Computed values

Within r2SCAN, PdPtGe (P-62m) is found to have a shear modulus of 45.4 GPa, a Young's modulus of 126 GPa, a Poisson ratio of 0.39, a density of 13.5 g/cm³, a hydrostatic bulk modulus of 185 GPa and a universal anisotropy index of 0.92.
Within r2SCAN, La<sub>2</sub>CuGa<sub>7</sub> (P4mm) is found to have an interband ε2 (0.5 eV) of 77, an interband ε2 (0.75 eV) of 59, an interband ε2 (1 eV) of 46, an interband ε2 (1.25 eV) of 37, an interband ε2 (1.5 eV) of 32 and an interband ε2 (2 eV) of 28.